Within HSE06, ordered Hf$_{0.5}$Ti$_{0.5}$CoGe$_2$ (P4mm, No. 99) is found to have a lowest q = 0 optical phonon frequency ν$_{opt}$ (minus sign if imaginary) of 95.57 cm^-1.
Nb6W5Ni (Immm) was studied in PBEsol, where its lowest q = 0 optical phonon frequency ν$_{opt}$ (minus sign if imaginary) equals 115.3 cm^-1.
Within Stillinger-Weber (force field), ordered Cd$_{0.4}$Hg$_{0.6}$S$_{0.4}$Te$_{0.6}$ (Cm, No. 8) is found to have a lowest q = 0 optical phonon frequency ν$_{opt}$ (minus sign if imaginary) of 39.41 cm^-1.
Na2TiFCl4 (P4/mmm) was studied in SevenNet-l3i5 (machine-learned potential), where its lowest q = 0 optical phonon frequency ν$_{opt}$ (minus sign if imaginary) equals -61.05 cm^-1.